Simulation summary

Task: estimate the HSE06-D3(BJ)//r2SCAN+rVV10 result for the reaction O-H* + Si(nPr)(OMe)3 → O-Si(nPr)(OMe)2* + MeOH (first ligand exchange) on OH-terminated α-cristobalite SiO2(101), 4.9 single SiOH/nm² (cell cross-section 1.63 nm² parallel to the surface) (remark: r2SCAN+rVV10 missed its lab check on barriers; a higher saddle may lie on the way).
Answer: activation energy with respect to the adsorbed reactant 1.09 eV, transition-state energy relative to the separated reactants -0.03 eV and barrier for the back reaction of the adsorbed products 1.27 eV

Task: estimate the RPBE//r2SCAN+rVV10 result for the etch step F2(g) → 2 F (together on a further Si), with the surface's Si-Si and Si-H parted (the first reaction of F2 near the Si-Si dimer bond of (*Si)2(*SiH)SiF) on Si(100)-(2×1) slab fully H-capped at the dimers, one H per dimer atom (simulation cell with a 1.18 nm² cross-section parallel to the surface) (remark: r2SCAN+rVV10 missed its lab check on barriers; another bond may react more easily; the saddle may be that of another motion).
Answer: reaction barrier with respect to the adsorbed reactant 0.04 eV, transition-state energy relative to the separated reactants 0.10 eV and largest cumulative energy rise between any state and a later one on the reaction pathway 0.10 eV